Calculations on Cr on the Cd site in cubic magnesium cadmium telluride (Mg3CdTe4) (space group P-43m) (ordered alloy) with HSE (remark: this method missed its lab check on levels) yield a 300 K emission peak width (FWHM) for capture of a VBM hole by the -1 charge state of 0.27 eV.
With r2SCAN+rVV10, we obtain for the reaction Si-O + NH3 → Si-NH2 + H-O of one molecule with one Si-O bond in glassy CaMgSi2O6 (at one 1.65 Å bond picked for a low product, with the attacked Si bonded to 4 O, and the leaving O to 1 Si and 2 Mg at angles of 113° and 125° to the bond, before the molecule comes) (remark: a learned potential made the glass) a Bader charge on the attacked Si atom of 3.22 e and a net atomic charge of the leaving O from Bader analysis of -1.64 e.
With harmonic transition-state theory on optB88-vdW//rev-vdW-DF2, we obtain for the reaction TiCl4* + SiCl3* → TiCl3* + SiCl4* on Si/Ti-terminated C54-TiSi2(131) (axes a < b < c) (remark: the same calculation in rev-vdW-DF2 missed its lab check on barriers; further bonds break past the saddle) a log10(k_f/s⁻¹) at 200 °C, per site at unit coverages of -2.1, a log10(k_f/s⁻¹) at 300 °C, per site at unit coverages of 0.5, a log10(k_f/s⁻¹) at 400 °C, per site at unit coverages of 2.3 and a log10(k_rev/s⁻¹) at 300 °C, per site at unit coverages of 12.1.
With r2SCAN+rVV10, we obtain for the ligand transfer F* + Al(CH3)3 → CH3* + AlF(CH3)2, which hands CH3 to the added Al atom (originally bonded to 5 F; already with 2 CH3 in place of as many F) on α-AlF3(01-12) with one added AlF3 unit (1.92 nm² cell) (remark: this method missed its lab check on barriers; a lower path may exist; other bonds change too; the saddle may be that of another motion) a ΔE‡ relative to the adsorbed state of 1.91 eV, an apparent activation barrier relative to the separated reactants of -0.09 eV and a reverse barrier from the adsorbed products of 1.05 eV.
With r2SCAN + T-matrix and Boltzmann transport, we obtain for a Cr interstitial in c-boron nitride (charge state 0, 1×10²⁰ defects per cm³) (remark: this method missed its lab check; may not be converged in the phonon mesh; rough, as an atom is too loosely held to be harmonic) a lattice thermal conductivity reduction at 300 K of 81 % and an added lattice thermal resistivity Δ(1/κ_L) at 300 K of 5.2 m K/kW.
With HSE06 on r2SCAN geometries, we obtain for an O atom (bonded to 2 Ga and 1 Zn; 3.47 Å from the defect) at interstitial H (charge +1; as a hydroxyl; nearest metals Zn at 2.5 Å, Ga at 2.5 Å, Ga at 2.5 Å, Ga at 2.6 Å and Zn at 2.8 Å) in amorphous Ga-Zn mixed oxide with a molar Ga-to-Zn ratio of 1:1 (remark: such values missed their lab check; a learned potential made the glass; includes a lasting rearrangement of the glass) a ¹⁷O quadrupolar coupling constant C_Q of 5.67 MHz.
With HISS, we obtain for the vacancy–B complex (V_Si–B_Si) in zincblende SiGe (ordered compound, not a random alloy, M_tot(q = +1) = 0 μB, M_tot(q = 0) = 1 μB) (remark: the same atoms are lower as another defect) a mass-weighted displacement ΔQ between charge states +1 and 0 of 3.76 amu^½ Å and a maximum atomic displacement between charge states +1 and 0 of 0.26 angstrom.
With HSE06 ΔSCF on r2SCAN+rVV10 geometries, we obtain for a C atom (in C9H24HfN3; bonded to 3 H and N; one of 3 alike) of the adsorbed product of the step O-H* + Hf(NEtMe)4 → O-Hf(NEtMe)3* + HNEtMe on amorphous SiO2 bearing 4.1 OH groups per square nanometer (coverage 0.69 × 10¹⁴ cm⁻²) (remark: not checked against measurements; one small patch, and a learned potential made the glass; the surface is metastable, as it has a lower form; the product may have lower forms) a core-level C 1s binding-energy shift relative to C bonded to 3 H and N in gaseous Hf(NEtMe)4, a mean over 4 such atoms of 0.33 eV.
Calculations on an O atom (bonded to 1 In and 2 Ga; 2.75 Å from the defect) at an O vacancy holding one H (charge -1; as H on metal; the missing O was bonded to 2 In and 2 Ga; nearest metals Ga at 1.7 Å, Ga at 1.9 Å, In at 2.9 Å, In at 3.4 Å and In at 3.4 Å) in amorphous In-Ga-Zn oxide (In:Ga:Zn = 3:2:1) with r²SCAN (remark: such values missed their lab check; a learned potential made the glass; it may ionize in a larger cell; metals trap two of the electrons, and in HSE06 such forms are almost never as stable as charge +1; includes a lasting rearrangement of the glass) yield a ¹⁷O quadrupolar coupling constant C_Q of 4.43 MHz and a quadrupole asymmetry parameter η of 0.64.
With rev-vdW-DF2, we obtain for ε-TaN(10-11), N termination, with O in a subsurface interstitial site (1.2 × 10¹⁴ O atoms/cm², most stable position down to a depth of 2.15 Å) (remark: metastable, as a structure with a displaced host atom lies lower) an O local vibrational mode (LVM) frequency, lowest of three, host frozen of 432 cm-1, a middle of the three vibrational frequencies of O (host atoms fixed) of 655 cm-1 and an O local vibrational mode (LVM) frequency, highest of three, host frozen of 727 cm-1.
With DD-r2SCAN + one-dimensional multiphonon theory with HSE06 coupling, we obtain for Na on the Al site in aluminum nitride (AlN) (total magnetization (μB): 3 for q = +1, 2 for q = 0) (remark: the spin is unsure; the carrier changes its orbital on the way; from an extrapolated curve; depends on where the coupling is taken; such values missed their lab check badly, and real capture can be far faster) a hole capture cross section by direct multiphonon emission at 300 K for the defect in charge state 0 of 6.6e-17 cm².
With r²SCAN, we obtain for In on Ga's site at the P core of the Lomer edge dislocation in GaP (space group F-43m) (Burgers vector 1/2⟨110⟩, line along ⟨110⟩, glide plane (001), core structure: 5/7 ring, one defect per 15.4 Å of line) (remark: the crystal between the cell's cores is strongly sheared) a d_min(In–X) in bulk, X = any neighboring atom, charge state 0 of 2.50 angstrom, a net charge on the indium atom from Löwdin population analysis, for the bulk defect with total charge 0 of 0.32 e and a V_rel in bulk (charge state 0) of 10.0 Å^3.
With harmonic transition-state theory on r2SCAN+rVV10//rev-vdW-DF2, we obtain for the reaction Al(CH3CH(CH2)CH3)I2* → Al(CH3CH(CH2)CH3)I* + I* on Al/Cu-terminated η2-CuAl(001) (axes b < c < a) (remark: the same calculation in rev-vdW-DF2 missed its lab check on barriers; no saddle was found on the path) a log10 k_fwd (s⁻¹) at 200 °C of 8.5, a log10 k_fwd (s⁻¹) at 300 °C of 9.5, a log10 k_fwd (s⁻¹) at 400 °C of 10.2, a log10(k_rev/s⁻¹) at 300 °C, per site at unit coverages of 12.1 and a log10 of the probability of reaction per surface impingement from the gas at 300 °C of 0.0.
With HSE06 (partly with r2SCAN force constants) + T-matrix, we obtain for Ag on In's site in ZnInGaO4 (space group R3m) (ordered model, neutral, 2 unpaired electrons) (remark: not checked against measurements; leaves out scattering by the defect's spin or reorientation; the change in the bonds probably reaches beyond the atoms calculated; the real, disordered material conducts heat much less well) a lowest-lying phonon scattering resonance frequency, phase-shift derived, sharp or broad of 3.5 THz.
Calculations on Au on Si's site in 3C-SiC (space group F-43m) (3C polytype, charge 0, spin 3/2, about Td symmetry, nucleus: Si with 4 C at 1.85 to 1.89 Å, 3.12 Å from the atom with the most spin, mean of 12 alike) with HSE (remark: the isotropic part lacks core polarization) yield an isotropic hyperfine interaction with the ²⁹Si nucleus of 4.00 MHz and a ²⁹Si anisotropic HFCC A_aniso (A∥ = A_iso + 2A_aniso) of -0.25 MHz.
With r2SCAN on HSE06 geometries, we obtain for the O–O complex (O_P–O_P) in indium(III) phosphide (InP) (charge +1, spin 1/2, about Cs symmetry, nucleus: P with 4 In at 2.56 to 2.63 Å, 4.46 Å from the atom with the most spin, mean of 2 alike) (remark: this charge is never the stable one) a net unpaired spin inside the atomic Voronoi polyhedron of 0.019 electrons.
Calculations on beryllium-doped ZrO2 in the polar Pca2_1 phase, Be on 3.12% of cation sites with compensating V_O on 1.56% of O sites (film orientation (001), biaxial strain -2%, one Zr31BeO63 SQS, switching path: uniform, via tetragonal) with LDA (remark: the same calculation in r2SCAN+rVV10 missed its lab check; real films switch at far lower fields) yield a theoretical intrinsic coercivity from the steepest slope of the polarization-reversal path, forward of 11.5 MV/cm and an intrinsic E_c from the steepest slope of the path (backward) of 14.1 MV/cm.
With r²SCAN, we obtain for Zn_i in amorphous La2O3 (charge state q = 0, lowest-energy site per supercell, averaged over supercells) (remark: a learned potential made the glass; charge or spin leaves the guest in some cells) a Q_B(Zn) of 0.47 e and a total spin magnetic moment of 0.0 μB.
Calculations on the product complex of the gas-phase ligand exchange Ir(acac)(CO)2 + TiCl4 → IrCl(CO)2 + Ti(acac)Cl3 (singlet; acac: acetylacetonate) with PBE0-D3(BJ)//ωB97X-D3(BJ) (remark: not checked against measurements) yield a relative enthalpy ΔH at 298 K (isolated reactants taken as zero) of -89.1 kJ/mol.
Calculations on the reaction of H3O⁺(aq) with the ZnTe model cluster Zn(OH)(H2O)2-TeH that hydrolyzes the Zn–Te bond (3 extra explicit H2O, [etchant] = 1 M, hydrolysis pathway) with LC-ωPBE-D3(BJ)/SMD//B3LYP-D4 (remark: this method missed its lab check; the metal has fewer neighbors than in many solids, so may react far more easily than its film; the metal may hold too few waters; ωB97M-V's barriers on metals are below measured ones) yield a free energy of activation ΔG_act (25 °C, max. rise from reactants or any prior minimum) of 43.8 kJ/mol and a log10 of the Eyring rate constant per bond (s⁻¹) at 25 °C and 1 M etchant of 5.1.
With r²SCAN, we obtain for the Ru_Mo + O_i defect complex in cubic molybdenum (Mo) (space group Im-3m) (108-site supercell, pair separation 4.84 Å, 1 common host neighbor, O coordinated by 6 Mo) a nearest O–Mo separation of 1.96 angstrom.
With harmonic transition-state theory on r2SCAN+rVV10//rev-vdW-DF2, we obtain for the dissociation step Ta(CH3)3Cl2(a) → Ta(CH3)2Cl2(a) + CH3(a) on the Si-terminated TaSi2(10-12) slab with extra Si preadsorbed at an areal density of 11.8 nm⁻² (in-plane cell area 1.53 nm²) (remark: the same calculation in rev-vdW-DF2 missed its lab check on clean surfaces' barriers; the surface itself rearranges; no saddle, as the path falls straight to the products; may be too fast, as any rise to the separated fragments isn't counted; further bonds break past the saddle) a log10 k_fwd (s⁻¹) at 200 °C of 13.0, a log10 k_fwd (s⁻¹) at 300 °C of 13.1, a log10 k_fwd (s⁻¹) at 400 °C of 13.1 and a log10 of the probability of reaction per surface impingement from the gas at 300 °C of 0.0.
Calculations on HCHO on the Al-terminated (100) surface of NiAl with rev-vdW-DF2 (remark: this method missed its lab check on binding energies) yield a ΔG of adsorption at 200 °C and a pressure of 10 Pa, harmonic adsorbate model of -1.40 eV, a ΔG of adsorption at 300 °C and a pressure of 10 Pa, harmonic adsorbate model of -1.14 eV and a ΔG of adsorption at 400 °C and a pressure of 10 Pa, harmonic adsorbate model of -0.88 eV.
Calculations on the N–Ca complex (N_O–Ca_Hf) in m-hafnium dioxide (charge 0, spin 1/2, on the O site with 3 Hf at a mean 2.08 Å, about C1 symmetry, nucleus: O with 3 Hf at 2.02 to 2.12 Å, 2.61 Å from the atom with the most spin) with DD-PBE0 on HSE06 geometries yield an isotropic ¹⁷O hyperfine constant A_iso of -4.26 MHz, a ¹⁷O anisotropic HFCC A_aniso (A∥ = A_iso + 2A_aniso) of -2.71 MHz, an oxygen-17 quadrupole coupling constant (QCC) of 0.70 MHz and a net unpaired spin inside the atomic Voronoi polyhedron of 0.015 electrons.
Calculations on gadolinium-doped HfO2 in the polar Pca2_1 phase, Gd on 12.5% of cation sites with compensating V_O on 3.12% of O sites ((001)-oriented film at -2% epitaxial strain, biaxial, one Hf28Gd4O62 special quasirandom structure, uniform switching in which polar layers become spacers and vice versa) with r2SCAN+rVV10 (remark: not checked against measurements; includes an atom's hop to another site) yield a ferroelectric switching barrier of 56.6 meV per formula unit, an energy of the polarization-reversed state with respect to the starting state, for a fixed dopant arrangement of 48.0 meV per formula unit and a P_s = ΔP/2 along the c axis of 46.4 μC cm⁻².
Calculations on the gas-phase reaction GeH2(OCH3)2 + CH3OH → GeH(OCH3)3 + H2 with ωB97X-D3(BJ) yield an activation entropy ΔS‡ at 298 K and 1 bar for the singlet pathway from isolated reactants of -165.9 J/(mol K) and a ΔZPVE from the separated reactants to the singlet TS of -6.5 kJ/mol.
Calculations on Al on Si's site next to a vacancy of N in Si2N2O (space group Cmc21) (in its lowest form at each charge) with DD-r2SCAN (remark: not checked against measurements) yield an E(0/-) - E_VBM of 5.10 eV, a rate of change with pressure of E_T − E_V for the (0/-1) level of 36 meV/GPa and a pressure coefficient of the depth of the (0/-1) charge transition level below the conduction band edge of 27 meV/GPa.
Calculations on Li on the Al site in cubic intermetallic OsAl (space group Pm-3m) (chemical potentials bounded by the elemental phases or spontaneous vacancy formation, competing compounds not considered) with RPBE on r2SCAN geometries (remark: not checked against measurements) yield a solution energy of Li under Os-rich conditions, relative to bulk Li of 1.42 eV and a solution energy of Li under Al-rich conditions, relative to bulk Li of 2.14 eV.
With r²SCAN, we obtain for I on the P site in zincblende aluminium phosphide (space group F-43m) a nearest-neighbor I-Al distance (charge state +1) of 2.75 angstrom, a displacement of I from the lattice site in charge state +1 of 0.10 angstrom, a nearest-neighbor I-Al distance (charge state 0) of 2.73 angstrom and a displacement of I from the lattice site in charge state 0 of 0.10 angstrom.
Calculations on an In atom (bonded to 5 O at 2.04 to 2.22 Å) in amorphous In-Ga-Zn oxide (In:Ga:Zn = 2:1:2) (defect-free, quenched sample 5) with r2SCAN with semicore states (remark: such values missed their lab check, which had only other elements; a learned potential made the glass) yield a quadrupole coupling constant C_Q of ¹¹⁵In of 129 MHz.
With r²SCAN, we obtain for Ga_i near the amorphous SiO2/amorphous InGaZnO4 interface, model 2 (7.0 Å into the amorphous InGaZnO4 from interface 2, bonded to 4 O at charge +3, Fermi level at the VBM of amorphous InGaZnO4, against α-Ga) (remark: one site in one model; includes a wider rearrangement of the stack; the defect moves or rebonds away from this site; not converged with the cell's size; not checked against measurements) a defect formation energy in charge state +3 of -5.12 eV.
Calculations on the reaction Ti(NMe2)4 → Ti(NMe2)3* + NMe2* (dissociative adsorption) on unpassivated Ge(100) p(2×2) surface with buckled dimers (A = 1.28 nm² per surface cell) with RPBE//r2SCAN+rVV10 (remark: r2SCAN+rVV10 missed its lab check on barriers; a higher saddle may lie on the way; the saddle covers only a later part of the step) yield a relative energy of the transition state (zero = separated reactants) of 0.69 eV.